First-principles data

* β-Si$_{3}$N$_{4}$(0001) with 6.0 × 10^14 cm⁻² NH$_{2}$ and 6.0 × 10^14 cm⁻² NH, etch step (*N)2(*NH)Si(NH2) + HF(g) + H2O(g) → (*N)(*NH)SiF(NH2) + *NH + H2O(g) (HF breaking the Si-N back bond (to *N), with H2O as the proton's relay), 1.50 nm² cell: ωB97M-V//r2SCAN+rVV10 (remark: not checked against measurements) ΔE$_{co}$-ads of the two molecules prior to reaction (negative means binding) -1.31 eV, overall reaction energy, separated reactants to separated products 0.66 eV, lowest reaction energy found among the sites, separated reactants to separated products -0.28 eV, reaction energy to the adsorbed products, referenced to the separated reactants, excluding desorption 0.14 eV
* α-cristobalite SiO$_{2}$(101) with 4.9 OCH$_{3}$ per 100 Å², etch step (*O)3Si(OCH3) + HF(g) + HF(g) → (*O)3SiF + CH3OH(g) + HF(g) (HF replacing OCH3, with a second HF as the proton's relay), 1.63 nm² cell: rev-vdW-DF2//r2SCAN+rVV10 (remark: not checked against measurements) pre-reaction coadsorption energy of the two molecules (negative values indicate binding) -0.97 eV, overall reaction energy (isolated reactants to isolated products) -0.24 eV, E(adsorbed products) − E(separated reactants) -1.32 eV, energy cost of releasing both volatile products from the surface into the gas phase 1.08 eV